Simulation summary

We ran LDA on ordered Ga0.5In0.5P in P3m1 and found that its cell volume per atom is 22 Å^3/atom.